{"compound": "P", "space_group": "C2/m, #12", "method": "DD-RSH-CAM", "offset of the lowest direct gap above the band gap calculated with DD-RSH-CAM [eV]": 0.38}
{"compound": "LiBeAs", "space_group": "P4/nmm", "method": "DD-RSH-CAM with spin-orbit coupling", "offset of the lowest direct gap above the band gap calculated with DD-RSH-CAM [eV]": 0.33}